Computed values

Q: What does LAK on r2SCAN geometries give for an O atom (neighbours Ga at 1.88 Å (which has 5 O), Zn at 1.92 Å (4 O), Zn at 1.95 Å (4 O); 3.46 Å from the defect) at an O vacancy (charge +1; the missing O was bonded to 1 Ga and 2 Zn; nearest metals Zn at 1.8 Å, Zn at 2.6 Å, Ga at 3.5 Å, Zn at 3.6 Å and Zn at 3.6 Å) in InGaZnO4 with an amorphous structure (remark: a learned potential made the glass; it may ionize in a larger cell; this form is never the stable one in HSE06)?
A: The integrated s spin density within the atom's PAW sphere is 0.009 electrons and the p-orbital spin population in the atom's PAW sphere is 0.074 electrons.

Task: estimate the HSE06 (relaxed in HSE06) result for an O vacancy holding one H in amorphous In-Ga-Zn oxide (In:Ga:Zn = 2:1:3) (remark: a learned potential made the glass; not checked against measurements; in r2SCAN it would probably ionise first at some sites).
Answer: site-to-site standard deviation of the lowest H hopping barrier, metal-to-metal hops, q = +1 0.79 eV and σ(Em,min) over sites, metal-bound H → OH, q = +1 0.33 eV

Q: What does optB88-vdW//r2SCAN+rVV10 give for the reaction Ru(tmm)(CO)3 → Ru(tmm)(CO)2* + CO* (Ru(tmm)(CO)3 = tricarbonyl(trimethylenemethane)ruthenium) at a full inhibitor layer of benzaldehyde (bound by benzaldehyde → C7H5O* + ½ H2; 2.5 per nm²), less one molecule per cell, on Ru(0001) (clean surface) (lateral cell area: 1.57 nm²) (remark: not checked against measurements; the inhibitors move aside, over an unknown barrier)?
A: The reaction energy from the separated reactants to the adsorbed products is -2.02 eV.

Task: estimate the optB88-vdW//rev-vdW-DF2 result for surface-bound CH3C on the (111) facet of rhodium (simulation cell of 1.01 nm² in the surface plane).
Answer: average formation energy per adsorbate at a coverage of 8.9 nm⁻², relative to gas-phase CH4 and H2 1.24 eV and average formation energy per adsorbate at a coverage of 9.9 nm⁻², relative to gas-phase CH4 and H2 1.45 eV

Q: What does optB88-vdW//r2SCAN+rVV10 give for the reaction MoO2Cl2 → MoO2Cl* + Cl* at a full inhibitor layer of butylamine (bound by BuNH2 → C4H10N* + ½ H2; 5.9 per nm²) on Mo(110) (clean surface) (lateral cell area: 1.54 nm²) (remark: not checked against measurements; the inhibitors move aside, over an unknown barrier; the top may be a constrained point on the way into the layer)?
A: The TS energy relative to separated reactants is 1.48 eV.

Q: What does HSE06-D3(BJ)//r2SCAN+rVV10 give for the etch step (*Ge)2SiCl2 → the surface without it + SiCl2(g) (SiCl2 leaving; once the site has reacted with 1 Cl2; Ge in place of three of the site's Si neighbours) on Si(100)-(2×1), with one Cl on each dimer atom (1.18 nm² cell) (remark: r2SCAN+rVV10 missed its lab check on desorption; includes the strain of a crowded layer)?
A: The ΔE_rxn including desorption of the products is 1.54 eV and the ΔE_des of the gaseous product is 0.38 eV.

Q: What does r2SCAN + T-matrix and Boltzmann transport give for the point defect N_O in bixbyite diindium trioxide [#206] (uncharged, spin magnetic moment 1 μB) (remark: this method missed its lab check; leaves out scattering by the defect's spin or reorientation)?
A: The lattice contribution to the thermal conductivity at 300 K with 1 × 10¹⁷ defects per cm³ is 13.4 W/m·K, the 300 K lattice thermal conductivity at a defect density of 1E18 cm-3 is 13.4 W/m·K, the lattice thermal conductivity at 300 K for a defect concentration of 1 × 10¹⁹ cm⁻³ is 13.3 W/m·K, the lattice contribution to the thermal conductivity at 300 K with 1 × 10²⁰ defects per cm³ is 12.6 W/m·K and the κph (T = 300 K, n_def = 1 × 10²¹ cm⁻³) is 9.46 W/m·K.

Q: What does LAK with a full core hole on r2SCAN geometries give for an O atom (neighbours Ga at 1.82 Å (which has 4 O), Zn at 1.98 Å (5 O), In at 2.05 Å (5 O)) in amorphous InGaZnO_x (In/Ga/Zn molar ratio 1/3/2) (defect-free, melt-quenched sample 3, broadened by 1 eV, energy scale aligned to the experimental peak of ZnO) (remark: such values missed their lab check; a learned potential made the glass)?
A: The O K-edge XANES onset energy at σ = 0.25 Mb is 532.02 eV, the centre of gravity of the oxygen K-edge X-ray absorption spectrum over 528–548 eV is 538.59 eV, the energy of the 1st of 4 peaks in the oxygen K-edge X-ray absorption spectrum is 535.4 eV, the O K-edge absorption peak energy (2nd of 4 peaks) is 537.8 eV, the energy position of peak 3 of 4 in the O K-edge absorption spectrum is 543.3 eV and the O K-edge NEXAFS peak position (4th of 4) is 547.0 eV.

Task: estimate the detailed balance with unit sticking on optB88-vdW//rev-vdW-DF2 result for CH3NC(CH3)NCH2 adsorbed on Al/Sc-terminated Al3Sc(111) (remark: the same calculation in rev-vdW-DF2 missed its lab check on binding energies).
Answer: log10 of the desorption rate constant in s⁻¹ at 200 °C -13.8, log10 of the desorption rate constant in s⁻¹ at 300 °C -8.1 and log10 of the desorption rate constant in s⁻¹ at 400 °C -4.2

Q: What does PBEsol give for a 2-atom copper nucleus on the clean InP(110) surface (most stable structure located, not reacted with the substrate) (remark: the same calculation in r2SCAN+rVV10 missed its lab check; rests on an intact structure that is metastable against reacting with the surface)?
A: The formation energy per atom with respect to bulk metal is 0.89 eV and the per-atom atomisation energy of the adsorbed cluster into gas-phase atoms, leaving the clean slab is 3.19 eV.

Task: estimate the HSE06 on r2SCAN geometries result for an In atom (bonded to 6 O; 3.49 Å from the defect) at an O vacancy (charge 0; the missing O was bonded to 3 In; nearest metals In at 1.6 Å, In at 2.0 Å, In at 2.2 Å, Ga at 3.0 Å and Zn at 3.2 Å) in amorphous In-Ga-Zn oxide (In:Ga:Zn = 4:2:3) (remark: such values missed their lab check, which had only other elements; a learned potential made the glass).
Answer: C_Q (e²qQ/h) of ¹¹⁵In -220 MHz

Q: What does ωB97M-V//r2SCAN+rVV10 give for HfCp(NMe2)3 adsorbed on amorphous SiO2 with 2.1 OSiMe3 and 2.1 OH per nm² (not dissociated, surface concentration 0.69E14 cm-2) (remark: not checked against measurements; one small patch, and a learned potential made the glass; the surface is metastable, as it has a lower form)?
A: The binding energy to the surface (negative if bound) is -0.92 eV.